Computed values

RPBE-D3//r²SCAN+rVV10 run on SiCl4 adsorbed on fluorinated bixbyite Y2O3(111), with 3.1 bridging F per nm², coverage 0.52 per nm², intact (remark: not checked against measurements; at best metastable, as a reacted form is lower in r2SCAN+rVV10) finished: adsorption energy, negative when adsorption is favourable = -0.99 eV
r²SCAN+rVV10 run on SiH4 adsorbed on bare Mo(110), coverage 0.89 per nm², intact (remark: this method missed its lab check; partly dissociated, with a bond stretched by over 18%; at best metastable, as a reacted form is lower in r2SCAN+rVV10) finished: adsorption energy, negative when adsorption is favourable = -2.78 eV
RPBE-D3//r²SCAN+rVV10 run on HfCp(NMe2)3 adsorbed on bare MgO(100), coverage 0.71 per nm², intact (remark: not checked against measurements) finished: adsorption energy, negative when adsorption is favourable = -1.34 eV
ωB97M-V//r²SCAN+rVV10 run on N₂H₄ adsorbed on freestanding monolayer h-BN, intact molecule, surface coverage 0.74 nm^-2 (remark: not checked against measurements) finished: adsorption energy, negative when adsorption is favourable = -0.25 eV
rev-vdW-DF2//r²SCAN+rVV10 run on H₂O on the As-dimer-terminated GaAs(100)-(2×2) surface with one H on each dimer, intact molecule, surface coverage 0.78 nm^-2 (remark: not checked against measurements) finished: adsorption energy, negative when adsorption is favourable = -0.28 eV
rev-vdW-DF2 run on RuH2(PF3)4 adsorbed on Ru(0001) (remark: this method missed its lab check; an adsorbed state has a lower form, perhaps behind a barrier; some starts fell apart, so it may be short-lived) finished: surface binding energy of the adsorbate, Eb (negative if bound) = -0.66 eV, ΔEf [Ru(s), HF(g), PH₃(g), H₂(g) reference] = -8.39 eV
optB88-vdW//rev-vdW-DF2 run on adsorbed O₂ on Ir(111) with preadsorbed O at 5.8 atoms/nm², supercell area of 1.03 nm² (remark: the same calculation in rev-vdW-DF2 missed its lab check on clean surfaces) finished: surface binding energy of the adsorbate, Eb (negative if bound) = -1.35 eV, change in adsorbate binding energy from the clean surface (positive = weakened, negative = strengthened) = 0.26 eV
r²SCAN+rVV10 run on SF₄ adsorbed on the amorphous HfO₂ surface carrying 6.7 OH per square nanometre, intact molecule, surface coverage 0.84 nm^-2 (remark: not checked against measurements; one small patch, and a learned potential made the glass) finished: adsorption energy, negative when adsorption is favourable = -1.06 eV
r²SCAN+rVV10//rev-vdW-DF2 run on WO₂Br(ads) on W(110) (remark: the same calculation in rev-vdW-DF2 missed its lab check) finished: surface binding energy of the adsorbate, Eb (negative if bound) = -5.82 eV, ΔEf [W(s), HBr(g), H₂O(g), H₂(g) reference] = -3.87 eV
CCSD(T)-corrected RPA+rSE//r²SCAN+rVV10 run on acetic acid adsorbed on α-cristobalite SiO2(101) with 4.9 single silanols per nm², coverage 0.61 per nm², intact (remark: this method missed its lab check) finished: adsorption energy, negative when adsorption is favourable = -0.83 eV
RPBE-D3//r²SCAN+rVV10 run on HNMe2 adsorbed on Si(100)-(2×1), with one H on each dimer atom, coverage 0.85 per nm², intact (remark: not checked against measurements) finished: adsorption energy, negative when adsorption is favourable = -0.29 eV
r²SCAN+rVV10 run on SiH₄ on clean amorphous InGaZnO₄, intact molecule, surface coverage 0.86 nm^-2 (remark: not checked against measurements; one small patch, and a learned potential made the glass; at best metastable, as a reacted form is lower in r2SCAN+rVV10) finished: adsorption energy, negative when adsorption is favourable = -0.62 eV
r²SCAN+rVV10 run on NH₃ on β-Si₃N₄(0001) with 6.0 Si-H and 6.0 NH per nm², intact molecule, surface coverage 0.67 nm^-2 (remark: not checked against measurements) finished: adsorption energy, negative when adsorption is favourable = -0.35 eV
r²SCAN+rVV10 run on HfI₄ on NH-covered TiN(111) (θ = 1 ML NH, next-layer N sites), intact molecule, surface coverage 1.08 nm^-2 (remark: not checked against measurements; an idealized termination) finished: adsorption energy, negative when adsorption is favourable = -1.91 eV
RPBE//rev-vdW-DF2 run on MoOCl₄ on Si-terminated tetragonal MoSi₂(112) with 7.3 preadsorbed H atoms per nm², supercell area of 1.24 nm² (remark: the same calculation in rev-vdW-DF2 missed its lab check on clean surfaces; the layer rearranges into a higher form than its reference, and a lower one may exist) finished: surface binding energy of the adsorbate, Eb (negative if bound) = -0.61 eV
rev-vdW-DF2 run on Al(CH₃)₃ on CH₃-covered, Al-terminated θ-CuAl₂(001) (CH₃ coverage 4.1 nm⁻²), supercell area of 1.46 nm² (remark: this method missed its lab check on clean surfaces; the surface itself rearranges) finished: surface binding energy of the adsorbate, Eb (negative if bound) = -1.03 eV, change in adsorbate binding energy from the clean surface (positive = weakened, negative = strengthened) = -0.05 eV
r²SCAN+rVV10 run on ZnCl₂ on hydroxylated wurtzite ZnO(0001) (5.6 bridging OH/nm²), intact molecule, surface coverage 0.92 nm^-2 (remark: not checked against measurements; the slab has an unscreened polarization field; a bond of the surface opens) finished: adsorption energy, negative when adsorption is favourable = -2.82 eV
ωB97M-V//r²SCAN+rVV10 run on SiH2(NHtBu)2 adsorbed on bare monoclinic ZrO2(-111), coverage 0.75 per nm², intact (remark: not checked against measurements) finished: adsorption energy, negative when adsorption is favourable = -2.51 eV
RPBE-D3//r²SCAN+rVV10 run on GaEt3 adsorbed on bare α-Al2O3(0001), coverage 0.73 per nm², intact (remark: not checked against measurements; at best metastable, as a reacted form is lower in r2SCAN+rVV10) finished: adsorption energy, negative when adsorption is favourable = -1.80 eV
r²SCAN+rVV10 in VASP run on O3 adsorbed on Si0.5Ge0.5(100), with OH on each dimer's Si and H on its Ge, on alternate sides of the row, coverage 0.82 per nm², intact (remark: not checked against measurements; the gap nearly closes, so it's sensitive to the cell and method; one random arrangement of the alloy; at best metastable, as a reacted form is lower in r2SCAN+rVV10; a bond of the surface opens) finished: adsorption energy, negative when adsorption is favourable = -1.19 eV
RPBE//rev-vdW-DF2 run on Hacac(ads) on Pt(111), Hacac: acetylacetone (enol) (remark: the same calculation in rev-vdW-DF2 missed its lab check) finished: surface binding energy of the adsorbate, Eb (negative if bound) = 0.52 eV, ΔEf (vs. CH₄(g), H₂O(g), H₂(g)) = 6.64 eV
ωB97M-V//r²SCAN+rVV10 run on CO adsorbed on bare anatase TiO2(101), coverage 0.86 per nm², intact finished: adsorption energy, negative when adsorption is favourable = -0.46 eV
RPBE//rev-vdW-DF2 run on SiHBr3 adsorbed on Si-terminated Mo3Si(110) (remark: the same calculation in rev-vdW-DF2 missed its lab check; some starts fell apart, so it may be short-lived) finished: surface binding energy of the adsorbate, Eb (negative if bound) = 0.36 eV, ΔEf (vs. HBr(g), SiH₄(g), H₂(g)) = -1.70 eV
rev-vdW-DF2//r²SCAN+rVV10 run on HNMe2 adsorbed on 4H-SiC(0001), with one OH on each top Si atom, intact molecule, surface coverage 1.02 nm^-2 (remark: not checked against measurements; an idealized termination) finished: adsorption energy, negative when adsorption is favourable = -0.63 eV